Simulation summary

formula	space group	system	method	remark	result
ordered Zn0.5Hg0.5S	P-4m2	on the lattice of CdHgS2	DFT-PBE	-	hole effective mass mh* harmonically averaged over directions 0.122 m0
In2GaAlO6	Cm	+3% biaxial strain in the (001) plane	DFT (LDA)	doubtful	hole effective mass mh* harmonically averaged over directions 1.701 m0
LiLaMo2O8	I-4	-	DFT-PBE	doubtful	hole effective mass mh* harmonically averaged over directions 2.207 m0
NaBiO2	R-3m	-	DFT-PBE	-	hole effective mass mh* harmonically averaged over directions 2.475 m0
beta-quartz silicon dioxide	-	+2% uniaxial strain along [0001]	DFT-PBEsol	doubtful	hole effective mass mh* harmonically averaged over directions 2.345 m0
TiSi4C5	R3m	-1% biaxial strain in the (0001) plane	DFT-PBEsol	-	hole effective mass mh* harmonically averaged over directions 0.800 m0; strain energy 3.551 meV atom⁻¹; average of the two in-plane principal stresses (tension taken as positive) -5.305 GPa
MgCdSn2O6	R3	-0.75% biaxial strain in the (10-10) plane	PBEsol+D3	-	hole effective mass mh* harmonically averaged over directions 2.164 m0
ordered Sn0.5Ge0.5S	Pm	-	DFT-r2SCAN	-	hole effective mass mh* harmonically averaged over directions 0.222 m0
Y3InAlN5	Cm	-	DFT-r2SCAN	-	hole effective mass mh* harmonically averaged over directions 1.038 m0
Cd2Be2ZnTe5	R3m	-	DFT-r2SCAN	-	hole effective mass mh* harmonically averaged over directions 0.322 m0
MoSSe	Cm	+1.5% biaxial strain in the (100) plane	GFN1-xTB (tight binding)	doubtful: it relaxed to a cell whose proportions differ from the given one's by over 8%	hole effective mass mh* harmonically averaged over directions 1.248 m0; strain energy 4.419 meV atom⁻¹; average of the two in-plane principal stresses (tension taken as positive) 2.418 GPa
MgScTe2I	I-4m2	-	DFT-PBEsol	-	hole effective mass mh* harmonically averaged over directions 0.923 m0
c-boron nitride	-	at 6 GPa	MS2	-	hole effective mass mh* harmonically averaged over directions 0.521 m0
InGa2AlO6	Cm	-	DFT-PBE	-	hole effective mass mh* harmonically averaged over directions 3.056 m0
MgZn2O3	C2/m	-	DFT (LDA)	doubtful	hole effective mass mh* harmonically averaged over directions 1.201 m0
NaCuH2O2	C2	-	PBE+U+D3(BJ)	doubtful	hole effective mass mh* harmonically averaged over directions 2.268 m0
laurite (ruthenium disulphide)	-	at 3 GPa	DFT-r2SCAN	-	hole effective mass mh* harmonically averaged over directions 0.958 m0
Li2Cu2NCl	Immm	+1.5% biaxial strain in the (010) plane	DFT-PBE	doubtful	hole effective mass mh* harmonically averaged over directions 1.373 m0
Ca5ZnO6	P-6m2	-	PBE+D3	-	hole effective mass mh* harmonically averaged over directions 3.568 m0
Li2TaNbO6	R3	-	revPBE	-	hole effective mass mh* harmonically averaged over directions 1.978 m0
TiSn4S10	P-3m1	-	GLLB-SC	-	hole effective mass mh* harmonically averaged over directions 1.532 m0
Pb3ZrTi2O9	Pm	+1.5% shear strain between [100] and [010]	DFT-PBEsol	doubtful	hole effective mass mh* harmonically averaged over directions 0.514 m0
MgPbSe2	R3m	-	DFT-PBE	-	hole effective mass mh* harmonically averaged over directions 0.656 m0
HfSn2GeO8	Cmm2	-1.5% uniaxial strain along [100]	DFT-r2SCAN	-	hole effective mass mh* harmonically averaged over directions 1.576 m0